Calculated properties

At the LAK on r²SCAN geometries level, a Zn atom (bonded to 4 O; 3.66 Å from the defect) at an O vacancy holding one H (charge -1; as H on metal; the missing O was bonded to 1 In, 2 Ga and 1 Zn; nearest metals Ga at 1.3 Å, In at 1.7 Å, Zn at 2.7 Å, Ga at 3.1 Å and Zn at 3.3 Å) in a-In–Ga–Zn–O with cation ratio In:Ga:Zn = 2:1:3 (remark: such values missed their lab check; a learned potential made the glass; metals trap two of the electrons, and in HSE06 such forms are almost never as stable as charge +1) shows a quadrupole coupling C_Q of ⁶⁷Zn of 27.2 MHz.
At the HSE06 on r²SCAN geometries level, a Zn atom (bonded to 4 O at 1.92 to 1.99 Å) (the lower in coupling of 2 such) in amorphous InGaZnO4 of low density (5.53 g/cm³) (defect-free, quenched sample 6) (remark: such values missed their lab check; a learned potential made the glass) shows a quadrupole coupling C_Q of ⁶⁷Zn of -16.4 MHz.